Computed values

magnesium zirconium oxide (Mg2ZrO4) in #12 by r²SCAN+D3(BJ)-ATM -> electron effective mass 0.83 electron masses
lutetium aluminum tantalum oxide (LuAlTa2O8) in #10 by r2SCAN (remark: doubtful) -> electron effective mass 0.95 electron masses